Calculated properties

Crystal	Symmetry	Theory	Average surface energy of the equilibrium crystal shape [J/m^2]	Relative area of the most exposed facet family in the Wulff construction [%]	Flatness of the equilibrium crystal habit	Elongation of the crystal's equilibrium form	Equilibrium morphology sphericity	Nanoparticle formation energy (size 5 nm) [eV atom⁻¹]
monoclinic Cs2Se4SnZn	P2/c	r²SCAN+rVV10	0.23	42	1.14	2.85	0.80	-0.955